formula & space group & system & theory & remark & A_dip(⁴⁷Ti) (A∥ = A_iso + 2A_dip) [MHz] \\
\hline
HfO2 & Pca21 & Ti on Hf's site, charge -2, spin 1, about C1 symmetry, nucleus: Ti with 7 O at 2.15 to 2.40 Å, part of the defect and with the most spin & HSE06 hybrid DFT & transition-metal guests' couplings missed their lab check; the electron may be partly the host's own; the orbital term is left out, and may be large & -1.87 \\